First-principles data

Task: estimate the r2SCAN+rVV10 result for a cluster of 2 Mn atoms on a MoSe2 monolayer (lowest-energy 2D structure, lying flat).
Answer: shortest Mn-Mn internuclear distance in the cluster 2.90 angstrom, d_min to surface Se 2.60 angstrom, Σq_Bader over the cluster atoms 1.06 e, net spin magnetization of the cluster by Hirshfeld partitioning 9.8 Bohr magnetons and adhesion energy of the cluster to the support, without cluster relaxation energy (positive = attractive) 1.94 eV

Q: What does r2SCAN+rVV10 give for a 2-atom Mn cluster on monolayer 1T-HfS2 (lowest flat-lying form)?
A: The shortest Mn-Mn internuclear distance in the cluster is 2.56 angstrom, the d_min to surface S is 2.38 angstrom, the Σq_Bader over the cluster atoms is 1.46 e, the net spin magnetization of the cluster by Hirshfeld partitioning is 0.2 Bohr magnetons and the adhesion energy of the cluster to the support, without cluster relaxation energy (positive = attractive) is 3.59 eV.